First-principles data

## ZnAlCrO$_4$ in #74
r2SCAN+U results
V/N: 9.9 Å3/atom

## ScTi3O6 in C2
r2SCAN+U results
density: 4.10 g cm⁻³
decomposition energy ΔE$_d$ (compound minus competing phases): 15 meV per atom

## RhVS$_4$ in #1
r2SCAN+rVV10 results
magnetization M: 0.00 μ_B/atom

## FeRu$_3$Os$_2$Al$_4$ in #123
r2SCAN results
density: 10.64 g cm⁻³
decomposition energy ΔE$_d$ (compound minus competing phases): 25 meV per atom
crystal binding energy relative to isolated atoms: 5.92 eV/atom
Fermi-level density of states: 0.68 per eV per atom

## TiGe3 in P21/m
r2SCAN results
decomposition energy ΔE$_d$ (compound minus competing phases): 64 meV per atom
crystal binding energy relative to isolated atoms: 4.35 eV/atom
Fermi-level density of states: 0.17 per eV per atom

## Li4Ni3Pd3Nb2O16 in C2/m
r2SCAN+U results
ΔE$_f$: -1.74 eV/atom

## Mo$_5$Si$_2$ in #2
r2SCAN results
V/N: 14.6 Å3/atom

## NbAs$_2$ in #12
r2SCAN results
magnetization M: 0.00 μ_B/atom

## Pd$_5$Te$_3$ in #146
r2SCAN+rVV10 results
magnetization M: 0.00 μ_B/atom

## Sn$_2$GeAs$_4$ in #156
r2SCAN+rVV10 results
magnetization M: 0.00 μ_B/atom

## BaMgSe$_2$ in #62
diffusion Monte Carlo on cohesion (with LDA's fixed nodes) results
cohesive energy E$_{coh}$ from diffusion quantum Monte Carlo: 4.07 eV/atom

## B2 FeRh in #221
r2SCAN results
bulk modulus B: 215 GPa